Simulation summary

## Ni
r2SCAN meta-GGA results
net magnetization: 0.76 μB per atom
lab value: saturation moment per atom 0.61 μB (fcc, 298 K)